First-principles data

DFT (r2SCAN) gives Hf6Co8Be15 (R3m) a bulk modulus K of 147 GPa.

r2SCAN+rVV10 predicts that Mg4 Se3 Te1(01-18) surface (R-3m, no. 166) has an IP of 4.5 eV.

DFT (PBEsol) gives Ga4 Ti5 (P63/mcm, no. 193) a formation enthalpy of -0.5 eV/atom.

hybrid DFT (HSE06) gives Ag2MgSiS4 (I-42m) a theoretical minimum vertical gap between the valence and conduction bands of 2.76 eV and a theoretical band-gap energy (incl. SOC) of 2.67 eV.

DFT (r2SCAN) predicts that B6 Co12 Nd1(11-20) surface (R-3m, no. 166) has a surface energy γ of 2.6 J m-2.

diffusion Monte Carlo on cohesion (with LDA's fixed nodes, against r2SCAN) gives paratellurite (tellurium dioxide) a change in cohesive energy on going from DFT to diffusion QMC of -0.18 eV/atom.

DFT (r2SCAN) gives tetragonal bismuth titanate a ρ of 8.18 g/cm^3, an energy relative to competing phases of 58 meV atom⁻¹ and an E_coh of 5.25 eV/atom. As measured, it has a density of 7.96 g/cm³ (tetragonal).

the RPA on a reaction (on r2SCAN's orbitals) predicts that orthorhombic silicon disulfide (Ibam, no. 72) has a RPA reaction energy for release of solid S of 1.16 eV per S atom.

r2SCAN+rVV10 gives As1 Cl5 Rb2(100) surface (I4mm, no. 107) a surface energy γ of 0.2 J m-2.

DFT (r2SCAN) gives C1 N2 Ti3 (Immm, no. 71) a ρ of 5.25 g/cm^3, an energy relative to competing phases of -1 meV atom⁻¹, an E_coh of 6.86 eV/atom and a DOS at EF of 0.36 per eV per atom.

r2SCAN+DMFT at 600 K with a fixed double counting predicts that Ti4CrGe3 (P-31m) (double counting: fixed, bands: r2scan, kelvin: 600) has a magnetic-ion PDOS normalized to the total DOS at the poorer DMFT gap edge (0 when the gap is absent or determined by a wide band) of 0.00 %.

DFT (r2SCAN) predicts that Ta2VC2 (R-3m) has a bulk modulus K of 271 GPa.

DFT (r2SCAN) predicts that BaCd (Cmcm) (no spin) has a ρ of 5.16 g/cm^3, an E_coh of 1.87 eV/atom and a DOS at EF of 0.828 per eV per atom.

DFT (r2SCAN) predicts that tetragonal SrHfO3 (I4/mcm) has a theoretical bandgap energy of 4.7 eV. Measurements on SrHfO3 (cubic perovskite, Pm-3m) find a band gap of 6.1 eV.

DFT (r2SCAN) predicts that Ga1 Pd1 Y1 (Pnma, no. 62) has an elastic shear modulus of 28 GPa and a Young's modulus E of 77 GPa.

DFT (r2SCAN) predicts that As1 O2 Tl1 (Pbcm, no. 57) has a ρ of 6.85 g/cm^3, an energy relative to competing phases of 23 meV atom⁻¹ and an E_coh of 3.78 eV/atom.